compound; symmetry; case; functional; remark; result
amorphous Ga2O3; -; "Ga atom (bonded to 4 O; to 5 O without the defect; 3.85 Å from the defect) at an O vacancy (charge 0; the missing O was bonded to 3 Ga; nearest metals Ga at 1.5 Å, Ga at 1.6 Å, Ga at 2.5 Å, Ga at 3.3 Å and Ga at 3.3 Å)"; DFT-r2SCAN; "such values missed their lab check; a learned potential made the glass"; "nuclear quadrupole coupling constant C_Q of ⁷¹Ga 22.8 MHz; η (EFG) 0.37"
InGaZnO4; P2/m; Se_O, with its cations ordered, on the O site with 1 Ga + 3 In neighbours at a mean 2.15 Å, net spin 0 μB at charge +4 and 1 μB at charge +3; DFT-HSE06; "it has rearranged away from the named sites; one charge is never the lowest (negative U); an unsure charge correction; such values missed their lab check"; "Franck–Condon relaxation energy in charge state +4 after a vertical transition from charge state +3 2.05 eV; HR factor, q = +4, starting at the q = +3 geometry 53; effective vibrational quantum ħΩ at charge +4 along the generalized coordinate Q between charge states +4 and +3 36 meV; effective vibrational quantum ħΩ at charge +3 along the generalized coordinate Q between charge states +4 and +3 21 meV"
amorphous 3:1:1 indium-gallium-zinc oxide; -; "In atom (neighbours O at 2.11, 2.13, 2.16, 2.16, 2.17 and 2.33 Å; nearest metal Zn at 3.11 Å; 2.46 Å from the defect) at interstitial H (charge +1; as a hydroxyl; nearest metals In at 2.4 Å, In at 2.5 Å, In at 2.6 Å, Ga at 3.1 Å and In at 3.1 Å)"; r2SCAN ΔSCF; "not checked against measurements; a learned potential made the glass; without the cell's charged background, about 0.2 eV higher per unit of positive charge"; XPS chemical shift ΔEb of the In 3d level relative to its mean in the defect-free film 0.06 eV
rearranged form of α-cristobalite SiO2(101) with NH2, after replacing 1.2 NH2 per nm² by Cl; -; 1.63 nm² cell; r2SCAN+rVV10; "from a provisional projection; the surface is metastable, as it has a lower form"; "arithmetic mean of the Cl-Si ICOHP over added Cl atoms bonded to 1 Si -7.83 eV; mean chlorine–silicon bond order (ICOBI) for added chlorine bound to 1 Si 0.86"
Σ3 (111)[1-10] symmetric tilt grain boundary in rock-salt TaC; -; -; DFT-r2SCAN; not checked against measurements; "grain boundary formation energy 0.221 J m-2; excess volume per area, ΔV/A 0.06 Å"
CH3C(C)CH adsorbed on the Ru(0001) surface precovered with 9.8 × 10^14 O atoms/cm²; -; 1.02 nm² cell; rev-vdW-DF2; this method missed its lab check on clean surfaces; "E_f (vs. CH4(g), H2(g)) 3.85 eV; change in adsorption energy relative to the clean surface (positive = weaker binding) 0.95 eV"
one Hf atom on free-standing monolayer GaS with one S vacancy in the upper face; -; where it lands from above; r2SCAN+rVV10; this method missed its lab check; height relative to the layer mid-plane (negative below) 2.88 Å
SiFBrI + Br⁺ + 2e⁻ channel in the electron ionization of gas-phase SiFBr2I; -; -; ωB97M-V//ωB97X-D3(BJ); not checked against measurements; Eth (thermochemical, 0 K) 15.56 eV
Al3Hf; I4/mmm; Hf_Al-V_Al pair, D022 structure; DFT-r2SCAN; "not checked against measurements; its lowest form is Hf vacancy plus 2 × Hf on Al's site"; binding energy of the complex (Hf vacancy and 2 × Hf on Al's site, isolated defects minus complex) 1.66 eV
*CH2CCHC + *O → *CHCCHC + *OH on Rh(111); -; -; rev-vdW-DF2; this method missed its lab check; activation energy Ea (reference: reactants adsorbed separately) 1.54 eV
solid Fe(C7H7O)2 (C7H7O has SMILES CC([O-])=C1C=CC=C1); -; molecular crystal, space group P21/c, 4 formula units per primitive cell; PBE0-D4//rev-vdW-DF2; "the same calculation in rev-vdW-DF2 missed its lab check on differences between like compounds; melting and decomposition are ignored; this method overstates metal-organics' vapor pressures, on average over tenfold"; "log10 VP (Pa, 25 °C) -2.0; log10 VP (Pa, 125 °C) 2.8; log10 VP (Pa, 175 °C) 4.3; log10 VP (Pa, 225 °C) 5.6; solid–vapour equilibrium temperature at 1 Torr 381 K"
bulk ZnO (P63mc) in which titanium occupies 2.78% of the zinc positions (impurity density 1.2×10²¹ cm⁻³); -; periodic array of neutral dopants, at the undoped r2SCAN lattice, no spin-orbit coupling; HSE06 on r2SCAN geometries; not checked against measurements; "mean energy of the lowest minority-spin Ti d level in the conduction band (above the valence band edge) 4.37 eV; bottom of the lowest minority-spin Ti d level in the conduction band (above the valence band edge) 4.35 eV; top of the lowest minority-spin Ti d level in the conduction band (above the valence band edge) 4.39 eV; filling of the lowest minority-spin Ti d level in the conduction band 0.0 %; share on Ti of the lowest minority-spin Ti d level in the conduction band 83 %"
SiBrCl2* → SiCl2* + Br* on the Si-terminated tetragonal WSi2(112) surface; -; -; optB88-vdW//rev-vdW-DF2; not checked against measurements; reaction energy E_rxn, non-interacting separate adsorbates -0.37 eV
bare W(110); -; "surface W atom (bonded to 10 W, and to S of the adsorbate; 0.1 Å above the adsorbate-free surface's top heavy atom; one of 2 alike) beside the adsorbed product of the step EtSH → SEt* + H* (EtSH dissociates at a bond to H), coverage 0.88 per nm²"; r2SCAN on r2SCAN+rVV10 geometries; the product may have lower forms; "Bader charge on W in the ground state 0.18 e; final-state Bader charge of W, including the core-hole charge -0.41 e"
intermediate of the gas-phase ligand exchange Ni(CH2CHCH2)Cp + Al(CH3)3 → Ni(CH2CHCH2)(CH3) + Al(CH3)2Cp; -; singlet, with both the old and the new bonds; ωB97X-D3(BJ); -; "ΔS(298 K, 1 bar) relative to separated reactants -199.7 J/(mol K); length of the extra nickel-aluminum bond connecting the two reaction partners 2.54 Å; Ni–Al Mayer BO (additional inter-reactant bond) 0.20; overall charge on the first reactant's atoms by Hirshfeld (stockholder) partitioning 0.11 e"
amorphous In-Ga-Zn oxide (In:Ga:Zn = 1:3:6); -; "Zn atom (neighbours O at 1.95, 2.03, 2.09, 2.09 and 2.21 Å; nearest metal Zn at 2.67 Å; 2.82 Å from the defect) at interstitial H (charge +1; as a hydroxyl; nearest metals Zn at 2.4 Å, Zn at 2.5 Å, Zn at 2.6 Å, Zn at 2.8 Å and Zn at 2.9 Å)"; r2SCAN ΔSCF; "not checked against measurements; a learned potential made the glass; includes a lasting rearrangement of the glass; without the cell's charged background, about 0.2 eV higher per unit of positive charge"; XPS chemical shift ΔEb of the Zn 2p level relative to its mean in the defect-free film -0.25 eV
two-atom system of uncharged Ar and Rh in free space; -; lowest electronic state found, relative to the separate atoms; scalar-relativistic ωB97M-V; not checked against measurements; "potential energy of interaction with the atoms 2 Å apart 0.889 eV; potential energy of interaction with the atoms 2.2 Å apart 0.095 eV; potential energy of interaction with the atoms 2.4 Å apart -0.140 eV; potential energy of interaction with the atoms 2.6 Å apart -0.173 eV; potential energy of interaction with the atoms 2.8 Å apart -0.147 eV; potential energy of interaction with the atoms 3 Å apart -0.021 eV"
amorphous 10:1:1 indium-gallium-zinc oxide; -; In atom (bonded to 6 O at 2.07 to 2.33 Å), defect-free, quenched sample 2; DFT-r2SCAN; "such values missed their lab check, which had only other elements; a learned potential made the glass"; "nuclear quadrupole interaction constant C_Q(¹¹⁵In) 203 MHz; η (EFG) 0.37"
amorphous Al2O3 surface bearing 7.2 OH groups per nm²; -; "trimethylaluminium adsorbed on a full inhibitor layer of aniline (bound by aniline + OH* → C6H6N* + H2O; 4.5 per nm²), less one molecule per cell,, 1.11 nm² cell"; optB88-vdW//r2SCAN+rVV10; "not checked against measurements; one patch of a glass that a learned potential made; the slab has a lower form"; non-dissociative adsorption energy (negative if bound) -1.08 eV
hydroxylated m-ZrO2(001) (7.5 bridging OH nm⁻²); -; reaction O-H* + ZrCp(NMe2)3 → O-Zr(C5H5)(NMe2)2* + HNMe2 (first ligand exchange), 1.07 nm² cell; transition-state theory on ωB97M-V//r2SCAN+rVV10; r2SCAN+rVV10 missed its lab check on barriers; "base-10 logarithm of the rate constant (s⁻¹) at 100 °C, with the adsorbed state as the initial state 11.0; base-10 logarithm of the rate constant (s⁻¹) at 200 °C, with the adsorbed state as the initial state 11.4; base-10 logarithm of the rate constant (s⁻¹) at 300 °C, with the adsorbed state as the initial state 11.6; base-10 logarithm of the rate constant (s⁻¹) at 400 °C, with the adsorbed state as the initial state 11.8"
amorphous indium-gallium oxide (3:1 In:Ga); -; "Ga atom (bonded to 4 O; 3.74 Å from the defect) at an O vacancy (charge +2; the missing O was bonded to 4 In; nearest metals In at 2.3 Å, In at 2.3 Å, In at 2.5 Å, In at 3.0 Å and In at 3.2 Å)"; LAK on r2SCAN geometries; "such values missed their lab check; a learned potential made the glass; includes a lasting rearrangement of the glass"; nuclear quadrupole coupling constant C_Q of ⁷¹Ga 13.0 MHz
amorphous TiO2 surface bearing 4.1 OH groups per nm²; -; "reaction [C2H3O2]* + TiCl4 → Cl* + [C2H3O2]TiCl3* at a full inhibitor layer of acetic acid (bound by AcOH + OH* → C2H3O2* + H2O; 4.1 per nm²), less one molecule per cell,, 1.46 nm² cell"; rev-vdW-DF2//r2SCAN+rVV10; "not checked against measurements; one patch of a glass that a learned potential made"; "transition-state energy relative to the separated reactants 0.42 eV; activation barrier relative to the adsorbed state 1.08 eV; reaction energy with the products still adsorbed, referenced to the separated reactants -0.62 eV"
gaseous SiF(OMe)3; -; name: fluorotrimethoxysilane; ωB97X-D3(BJ); -; zero-point vibrational energy 3.610 eV
an isolated pair of neutral Mo and Ta atoms; -; lowest electronic state found, relative to the separate atoms; scalar-relativistic MP2; "not checked against measurements; lacks spin-orbit coupling, which matters here; far from CCSD(T), as second order isn't enough"; potential energy of interaction with the atoms 1.8 Å apart -6.902 eV
HCOF + H⁺ + 2e⁻ channel in the electron ionization of gas-phase CH2FO; -; parent molecule: fluoromethoxy radical; B2GP-PLYP-D3(BJ)//ωB97X-D3(BJ); not checked against measurements; Eth (thermochemical, 0 K) 13.91 eV
D022 Al3Ta; I4/mmm; D022 structure; r2SCAN + Boltzmann transport; this method missed its lab check; "electrical resistivity due to phonon scattering at 373 K, current along a 29.0 μΩ cm; c-axis phonon-limited resistivity at 373 K 29.7 μΩ cm; phonon-limited electrical resistivity at 373 K, averaged over directions 29.3 μΩ cm"
(0001) facet of hexagonal La2O3 bearing 10.0 hydroxyl (OH) groups per square nanometer; -; reaction O-H* + SiMe3(NMe2) → O-SiMe3* + HNMe2 (SiMe3(NMe2) = (dimethylamino)trimethylsilane), 1.20 nm² cell; HSE06-D3(BJ)//r2SCAN+rVV10; "r2SCAN+rVV10 missed its lab check on barriers; the slab has a lower form; the surface has many forms, and lower ones may exist"; "activation barrier relative to the adsorbed state 1.02 eV; transition-state energy relative to the separated reactants 0.05 eV"
the aqueous cleavage of the Si-N bond of Si(NHSiH3)2F-NHSiH3 (a cluster model of silicon nitride) by water (helped by F⁻); -; 3 further explicit waters, etchant at 1 mol/L, associative path; LC-ωPBE-D3(BJ)/SMD//B3LYP-D4; "this method missed its lab check; ωB97M-V's Si-N barriers are far below those from measured etch rates"; "overall free-energy barrier ΔG‡ (25 °C, largest climb from the reactants or any earlier minimum) 69.8 kJ/mol; log10 k (Eyring, per bond, k in s⁻¹, 25 °C, 1 M etchant) 0.6"
p(2×1)-O/Mo(110) (0.5 ML, threefold hollow); -; "surface Mo atom (bonded to O and 10 Mo, and to N of the adsorbate; 1.0 Å below the adsorbate-free surface's top heavy atom) beside intact adsorbed Sn(NMe2)4, coverage 0.89 per nm²"; r2SCAN on r2SCAN+rVV10 geometries; -; "Bader charge on Mo in the ground state 0.53 e; final-state Bader charge of Mo, including the core-hole charge 0.09 e"
interstitial hydrogen in amorphous indium gallium zinc oxide (In:Ga:Zn = 2:1:1); -; charge -1, as a hydroxyl whose O is bonded to Zn at 2.02 Å, In at 2.11 Å, with the next O 1.95 Å from H; DFT-r2SCAN; "a learned potential made the glass; this method's wavenumbers just missed their lab check"; "harmonic O–H stretch wavenumber 3558 1/cm; O–H bond distance 0.973 Å; net atomic charge of H from Bader analysis 0.60 e"
solid Ti(C11H19O4)2(NEt2)2 (C11H19O4 has SMILES CC(C)(C)OC(=O)C=C([O-])OC(C)(C)C); -; molecular crystal, space group P-1, 4 formula units per primitive cell, an ordered model of a disordered crystal; rev-vdW-DF2; -; "mean Ti-O bond length 2.069 Å; mean Ti-N bond length 1.936 Å; smallest intermolecular O–H separation 2.31 Å; smallest intermolecular C–H separation 2.66 Å; shortest intermolecular H···H distance 2.16 Å"
gaseous ScI2; -; name: scandium diiodide; ωB97X-D3(BJ); -; zero-point vibrational energy 0.034 eV